DFT results

Within rev-vdW-DF2, Ru(CH3CH(CH2)CH3)Cl(CO)3 on the mixed Al/Ru termination of RuAl(110) (remark: a ligand is bound by another atom than usual) is found to have a longest Ru-C bond length in the adsorbate of 2.14 angstrom, a maximum C-C bond length within the adsorbate of 1.54 angstrom, a r(Ru–O) within the adsorbate of 2.29 angstrom, a r(C–O) within the adsorbate of 1.24 angstrom and a r(Ru–Cl) within the adsorbate of 2.60 angstrom.